Computed values

N at a Σ = 5 (001) twist boundary in fcc Cu (1 solute atom per 0.64 nm²) was studied in r²SCAN (remark: only its sign was checked against measurements), where its Δ(2γ_int) per solute atom in the Rice-Wang model, solute at its most stable site on either fracture surface (negative = embrittling) equals -0.99 eV and its ΔW_sep (solute at its lowest-energy fracture-surface site) equals -0.25 J/m².
Cd at the (10-11)[1-210] symmetric tilt grain boundary in hcp Ti (one solute atom per 0.78 nm²) was studied in r²SCAN (remark: only its sign was checked against measurements; the host has moments that may be an artifact), where its Δ(2γ_int) per solute atom in the Rice-Wang model, solute at its most stable site on either fracture surface (negative = embrittling) equals -0.82 eV and its ΔW_sep (solute at its lowest-energy fracture-surface site) equals -0.17 J/m².
Cl at the Σ9 (114)[1-10] symmetric tilt grain boundary in fcc Ir (one solute atom per 1.25 nm²) was studied in RPBE (remark: only its sign in r2SCAN was checked against measurements; the parted cell's thin grains changed as it relaxed), where its Rice-Wang embrittlement energy per solute atom, signed negative for embrittlers and positive for cohesion enhancers, solute not redistributed after cleavage equals -2.83 eV.
Within GGA-PBEsol, carbon at the coincidence-lattice interface between Rh(111) and the N-terminated (000-1) face of wurtzite-structure AlN (A = 0.75 nm² per solute, coincidence lattice of 4:3 surface meshes, azimuthal rotation 30°, AlN strained by -0.1% and -0.1%) (remark: the same calculation in r2SCAN missed its lab check; an idealized interface, with no sites tried inside the AlN) is found to have a Rice-Wang embrittlement energy per solute atom, signed negative for embrittlers and positive for cohesion enhancers, solute ending up on the Rh fracture surface of -0.37 eV.